Simulation summary

InSbSe (Pm) by the RPA on parting layers (on PBEsol's orbitals, with optB86b-vdW's spacing and relaxation) -> exfoliation energy in the random phase approximation 16.4 meV/Å²
PbLa2Br2 (P-3m1) by the RPA on parting layers (on PBEsol's orbitals, with r2SCAN+rVV10's spacing and relaxation) -> exfoliation energy in the random phase approximation 10.5 meV/Å²
Mg2Al2Se4S (P3m1) by the RPA on parting layers (on PBEsol's orbitals, with r2SCAN+rVV10's spacing and relaxation) -> exfoliation energy in the random phase approximation 10.1 meV/Å²
AlGeSe3 (P-31m) by the RPA on parting layers (on PBEsol's orbitals, with r2SCAN+D4's spacing and relaxation) -> exfoliation energy in the random phase approximation 15.4 meV/Å²
Zn3In2F8 (C2/m) by the RPA on parting layers (on PBEsol's orbitals, with r2SCAN+rVV10's spacing and relaxation) -> exfoliation energy in the random phase approximation 6.8 meV/Å²
SnO (Pmn21) by the RPA on parting layers (on PBEsol's orbitals, with r2SCAN+rVV10's spacing and relaxation) -> exfoliation energy in the random phase approximation 17.5 meV/Å²
ErBiCl6 (Amm2) by the RPA on parting layers (on PBEsol's orbitals, with r2SCAN+rVV10's spacing and relaxation) -> exfoliation energy in the random phase approximation 12.6 meV/Å²
SnP2S6 (R3) by the RPA on parting layers (on PBEsol's orbitals, with r2SCAN+rVV10's spacing and relaxation) -> exfoliation energy in the random phase approximation 14.7 meV/Å²
beta-hafnium nitride chloride by the RPA on parting layers (on PBEsol's orbitals, with r2SCAN+D4's spacing and relaxation) -> exfoliation energy in the random phase approximation 12.1 meV/Å²
Al2Si2O5(OH)4 (Cc) by the RPA on parting layers (on PBEsol's orbitals, with r2SCAN+D4's spacing and relaxation) -> exfoliation energy in the random phase approximation 25.3 meV/Å²
Tl2SbAsO6 (R3) by the RPA on parting layers (on PBEsol's orbitals, with r2SCAN+rVV10's spacing and relaxation) -> exfoliation energy in the random phase approximation 8.0 meV/Å²
zirconium phosphite (Zr(HPO3)2) (P-3m1) by the RPA on parting layers (on PBEsol's orbitals, with r2SCAN+D4's spacing and relaxation) -> exfoliation energy in the random phase approximation 11.3 meV/Å²
PrO(NO3) (Pcca) by the RPA on parting layers (on PBEsol's orbitals, with r2SCAN+D4's spacing and relaxation) -> exfoliation energy in the random phase approximation 15.6 meV/Å²
Ca(SH)I (P63mc) by the RPA on parting layers (on PBEsol's orbitals, with r2SCAN+rVV10's spacing and relaxation) -> exfoliation energy in the random phase approximation 14.1 meV/Å²
PbAc2I2 (P-3m1) by the RPA on parting layers (on PBEsol's orbitals, with r2SCAN+rVV10's spacing and relaxation) -> exfoliation energy in the random phase approximation 8.4 meV/Å²
AlGeTe (R-3m) by the RPA on parting layers (on PBEsol's orbitals, with r2SCAN+D4's spacing and relaxation) -> exfoliation energy in the random phase approximation 12.9 meV/Å²